First-principles data

crystal  system  theory  remark  thermodynamic charge-state transition energy (0/-1) from the valence band top of In$_{0.5}$Ga$_{0.5}$As [eV]
an As dangling bond (backed by two Ga and one In) with O in place of the As near the interface of Al2O3 on In0.5Ga0.5As(110)  1.0 Å into the In0.5Ga0.5As from interface 2, the lower (110) face of In0.5Ga0.5As against Al2O3  TASK  one site in one model; one charge is only metastable; the defect moves or rebonds away from this site; a nearby site is lower; a lower state of another sort isn't counted; includes a wider rearrangement of the stack; the same calculation in HSE06 missed its lab check  1.12